DFT results

With r2SCAN+U, we obtain for MgNi2O3(O2) in Cmcm a PDOS(E_F) of nickel 3d orbitals per eV per atom of Ni of 0.17 and a PDOS(E_F) of oxygen 2p orbitals per eV per atom of O of 0.14.
Calculations on Cs2LiMnS4 in Fddd with HSE06 yield a computed direct band gap of 1.91 eV.